First-principles data

We ran r2SCAN+rVV10 on MoCl5 adsorbed on a full inhibitor layer of ethanethiol (bound by EtSH → C2H5S* + ½ H2; 5.0 per nm²) on bare TiN(100) surface (A = 1.78 nm² per cell) (remark: not checked against measurements; its electronic state is in doubt; the adsorbed precursor is ionized, so this holds only at about one per cell) and found that its molecular adsorption energy (negative if bound) is -1.02 eV. When H2 adsorbed on methylated amorphous SiO2 (a model of SiOCH), with 2.8 Si-CH3 and 1.4 OH per nm², carrying the product of O-H* + Mo(C6H6)2 → O-Mo(C6H6)(C6H6·H)* (A = 1.45 nm² per cell) is calculated with optB88-vdW//r2SCAN+rVV10 (remark: not checked against measurements; one patch of a glass that a learned potential made; the slab may have a lower form), the molecular adsorption energy (negative if bound) is -0.09 eV. When MoO2Cl2 adsorbed on Cl-covered m-HfO$_2$(-111) (terminal: 2.3 nm⁻², bridging: 6.9 nm⁻²) (A = 1.31 nm² per cell) is calculated with optB88-vdW//r2SCAN+rVV10 (remark: not checked against measurements; includes the strain of a crowded layer), the molecular adsorption energy (negative if bound) is -0.53 eV. When H2 adsorbed on a full inhibitor layer of 2,2,6,6-tetramethyl-3,5-heptanedione (enol) (bound by Hthd + OH* → C11H19O2* + H2O; 1.8 per nm²) on amorphous Al$_2$O$_3$ with 7.2 OH/nm² (A = 1.11 nm² per cell) is calculated with ωB97M-V//r2SCAN+rVV10 (remark: r2SCAN+rVV10 missed its lab check on layers' densities and losses; one patch of a glass that a learned potential made; the slab has a lower form), the molecular adsorption energy (negative if bound) is -0.16 eV. We ran optB88-vdW//r2SCAN+rVV10 on H2O adsorbed on a full inhibitor layer of ethanol (bound by EtOH + OH* → C2H5O* + H2O; 5.7 per nm²) on wurtzite-type CoO(0001) surface with a bridging OH coverage of 5.7 nm⁻² (model of the native oxide of Co) (A = 1.40 nm² per cell) (remark: r2SCAN+rVV10 missed its lab check on layers' densities and losses; includes a rearrangement of the surface; the reference surface relaxed to a lower form; this method nearly closes the oxide's gap) and found that its molecular adsorption energy (negative if bound) is -0.80 eV. We ran RPBE//r2SCAN+rVV10 on tris(tert-butoxy)(hydroxy)silane adsorbed on clean (111) facet of Cu (A = 1.48 nm² per cell) (remark: not checked against measurements) and found that its molecular adsorption energy (negative if bound) is 0.79 eV. We ran r2SCAN+rVV10 on butanal adsorbed on bare TaN(100) (cubic, distorted) (A = 1.54 nm² per cell) (remark: not checked against measurements; a bond of the adsorbed molecule is much longer than in the gas; its electronic state is in doubt; the ideal slab's distortion is peculiar to this cell) and found that its molecular adsorption energy (negative if bound) is -2.88 eV. We ran optB88-vdW//r2SCAN+rVV10 on HfCl4 adsorbed on a full inhibitor layer of butyl(dimethylamino)dimethylsilane (bound by SiMe2(nBu)(NMe2) → SiC8H20N* + ½ H2; 1.9 per nm²), less one molecule per cell, on clean (0001) facet of Ru (A = 1.57 nm² per cell) (remark: not checked against measurements) and found that its molecular adsorption energy (negative if bound) is -2.92 eV. We ran rev-vdW-DF2//r2SCAN+rVV10 on tetrakis(dimethylamido)hafnium adsorbed on a full inhibitor layer of diethyl disulfide (bound by Et2S2 → 2 C2H5S*; 2.7 per nm²) on clean (110) facet of W (A = 1.48 nm² per cell) (remark: not checked against measurements) and found that its molecular adsorption energy (negative if bound) is -0.62 eV. We ran optB88-vdW//r2SCAN+rVV10 on tetrakis(dimethylamido)hafnium adsorbed on a full inhibitor layer of butanethiol (bound by BuSH + OH* → C4H9S* + H2O; 4.1 per nm²) on amorphous MoO3 with 4.1 OH per nm² (a model of molybdenum's native oxide) (1.46 nm² cell) (remark: not checked against measurements; one patch of a glass that a learned potential made) and found that its molecular adsorption energy (negative if bound) is -1.28 eV. When bis(ethylcyclopentadienyl)ruthenium adsorbed on Mo(110) with a (2×1) array of threefold-coordinated O adatoms at a coverage of 0.5 ML (A = 1.12 nm² per cell) is calculated with r2SCAN+rVV10 (remark: not checked against measurements), the molecular adsorption energy (negative if bound) is -1.14 eV. When bis(cyclopentadienyl)dimethylhafnium adsorbed on disordered RuO$_2$ layer on Ru(0001), with 3.8 OH per nm² (a model of ruthenium's native oxide) (A = 1.57 nm² per cell) is calculated with rev-vdW-DF2//r2SCAN+rVV10 (remark: not checked against measurements; a lower, reacted state exists; its electronic state is in doubt; one patch of a glass that a learned potential made), the molecular adsorption energy (negative if bound) is -1.30 eV. When RuO4 adsorbed on Si(100)-(2×1), with one OH and one H on each dimer, and every OH on the same side of the row (1.18 nm² cell) is calculated with optB88-vdW//r2SCAN+rVV10 (remark: not checked against measurements; a lower, reacted state exists; an electron probably moves on adsorption), the molecular adsorption energy (negative if bound) is -0.81 eV. We ran HSE06-D3(BJ)//r2SCAN+rVV10 on MoCl5 adsorbed on hydroxylated hexagonal La$_2$O$_3$(0001) (10.0 OH/nm²) (A = 1.20 nm² per cell) (remark: not checked against measurements; includes a rearrangement of the surface; the slab has a lower form; the surface has many forms, and lower ones may exist) and found that its molecular adsorption energy (negative if bound) is -4.85 eV.